Compound  Symmetry  System  Method  Remark  Result  experiment
tetragonal Ga13Sb8P5  I-4  -  r2SCAN meta-GGA  -  volume 25.2 Å³ per atom  -
tetragonal BaGa2Te4  P4/nbm  temperature: 300  r²SCAN+rVV10  -  lattice thermal conductivity along c at 300 K by the Boltzmann equation in r2SCAN 2.83 W/(m K)  -
Tl2RuO4  Pnma  -  r²SCAN+U  -  energy of formation -0.80 eV per atom  -
tetragonal Cu2(NH3)4SO4  I-4  -  r²SCAN, with a whole hole  -  cross-section at the first peak of the O K edge with a whole hole 2.017 Mb; first peak of the O K edge with a whole hole 535.5 eV; first inflection of the O K edge with a whole hole 535.0 eV; tallest peak of the O K edge with a whole hole 536.5 eV  -
orthorhombic Mo2O5Cl2  Cmc21  -  HSE06 hybrid DFT  -  computed band gap 3.15 eV  -
monoclinic Ca2Ru2O7  P21  -  r2SCAN meta-GGA  -  density 4.99 g/cm³; energy above competing phases 15 meV/atom; cohesive energy 5.30 eV/atom  -
cubic CoScTe  F-43m  -  DFT (PBEsol)  -  computed least direct gap 1.30 eV  -
monoclinic NaGe2Br5  C2  -  a fit to the RPA's screening (on r²SCAN's bands)  -  inverse range of the screening 1.12 Å⁻¹  -
cubic Ac3S4  I-43d  spin-orbit: if heavy  Eliashberg theory (on r²SCAN's linear response, with PBEsol's spin-orbit correction)  -  superconducting temperature by isotropic Eliashberg theory in r2SCAN, with any correction for spin-orbit coupling 18.4 K; superconducting temperature by anisotropic Eliashberg theory in r2SCAN, with any correction for spin-orbit coupling 18.8 K; electron-phonon coupling λ 2.33; logarithmic mean energy of the phonons that couple 8.8 meV; Sommerfeld coefficient γ in r2SCAN, with any correction for spin-orbit coupling 61.31 mJ/(mol K²); London penetration depth without defects in r2SCAN, with any correction for spin-orbit coupling 184 nm  -
Ir2GaGe  Pmn21  gap: HSE06  PBEsol, with independent particles  -  thickness for an optical density of 3 at 193 nm 47 nm; film's refractive index n at 193 nm 2.17; film's extinction coefficient k at 193 nm 2.21  -
tetragonal Na4MgN  P4/nmm  -  r2SCAN meta-GGA  -  shear modulus 11 GPa; Young's modulus 27 GPa  -
trigonal Ti2Nb3W5Si8N22  P3m1  -  r2SCAN meta-GGA  -  energy of formation -1.15 eV per atom  -
NbW3  R-3m  -  r2SCAN meta-GGA  -  energy of formation -0.05 eV per atom  -
Al19CrO30  P1  -  r²SCAN+U  -  bulk modulus 255 GPa  -
tetragonal iron monoxide (FeO)  P42/mmc  -  r²SCAN+U  -  net moment 0.00 μB per atom  -
orthorhombic RuTeSe  Pmn21  wavelength: 670, thickness: 2500, diameter: 30, bias: 5, gap: HSE06, bands: semilocal  HSE06, with r²SCAN's spin-orbit correction  -  computed band gap in the photodiode 1.28 eV  -
cubic BaCeAs2  Fd-3m  -  r2SCAN meta-GGA  -  bulk modulus 56 GPa  -
monoclinic LaCo3O6  C2/m  -  r2SCAN meta-GGA  -  shear modulus 79 GPa; Young's modulus 204 GPa  -
monoclinic BaSrErSbO6  Cm  -  HSE06 hybrid DFT  4f levels left out  computed least direct gap 5.66 eV; computed band gap with spin-orbit coupling 5.62 eV  -
trigonal Sr3Mg2CdZn3Sb6  P31m  gap: HSE06, wavelength: 365, period: 100, width: 27, height: 150  Meep, on r²SCAN with the gap of HSE06  -  wire-grid extinction ratio at 365 nm 56.9 dB; wire-grid transmittance at 365 nm 65 %  -
tetragonal K2MgSiTe4  I-42m  -  r²SCAN+rVV10  -  energy of formation -0.88 eV per atom  -
orthorhombic In3Ga4  Pbcm  -  r2SCAN meta-GGA  -  bulk modulus 48 GPa  -
half-Heusler LiInSi  -  temperature: 300, mass of: Li, mass: 1.0  Boltzmann equation in r²SCAN+rVV10, with Li's mass set to 1  -  mean width of the phonons, as a share of their frequency, at 300 K by the Boltzmann equation in r2SCAN, with one element's mass changed 11.61 %  -
monoclinic Mg9HfV3O14  Pm  -  r²SCAN+U  -  energy of formation -2.90 eV per atom  -
Lu2AsTe  R-3m  -  r²SCAN+rVV10  -  spin polarisation of the current, negative for the minority spin 0.00 %; root-mean-square Fermi velocity 6.98 10⁵ m/s; lowest plasma frequency of any direction 3.24 eV; resistivity times mean free path 19.6 10⁻¹⁶ Ω m²; resistivity times mean free path, along the best axis 16.2 10⁻¹⁶ Ω m²; resistivity times mean free path, along the worst axis 33.2 10⁻¹⁶ Ω m²  -
cubic Ag3TaTe4  P-43m  -  HSE06 hybrid DFT  -  computed least direct gap 2.29 eV  -
monoclinic PtPSCl  Pc  -  r2SCAN meta-GGA  -  energy of formation -0.74 eV per atom  -
trigonal Al2WSiON4  P3m1  -  r²SCAN+rVV10  -  lattice thermal conductivity in r2SCAN with dispersion forces at 300 K in the best direction 72.0 W/(m K)  -
rhombohedral Ga2Ge2SeS  R3m  -  r²SCAN+D4  -  computed Kane energy of the transition across the least direct gap 0.57 eV  -
trigonal LuGeSe3  P-31m  -  DD-RSH-CAM with spin-orbit coupling  -  computed excess of the least direct gap over the band gap by DD-RSH-CAM 0.00 eV  -
monoclinic bismuth orthoniobate (BiNbO4)  C2/c  -  HISS  -  computed band gap by HISS 4.28 eV; computed excess of the least direct gap over the band gap by HISS 0.09 eV  BiNbO4 (phase not stated): band gap 2.6 eV
Pb7Ti4Sn3O21  R3  -  r2SCAN meta-GGA  -  density 8.54 g/cm³; energy above competing phases 42 meV/atom; cohesive energy 5.20 eV/atom  -